| Compound | System | Method | Remark | Energy of the initial state relative to the neutral site alone and HCl in the gas [eV] | Energy of the final state relative to the neutral site alone and HCl in the gas [eV] |
|---|---|---|---|---|---|
| an O vacancy near the interface of SiO2 on Si0.75Ge0.25(001) strained to Si | 0.9 Å into the Si0.75Ge0.25 from interface 1, total charge 0, reaction: Si-Si + HCl → Si-Cl + H-Si | r2SCAN+rVV10 | one path at one site in one model; an end point may not be fully relaxed; not checked against measurements | 0.25 | -0.88 |